Simulation summary

1. phi-AgIn2 (I4/mcm), (101) surface, 10.8 Å film: GGA-PBEsol computed band gap 0.00 eV [measured: bulk AgIn2 (C16, I4/mcm): band gap 0 eV (a metal, no gap)]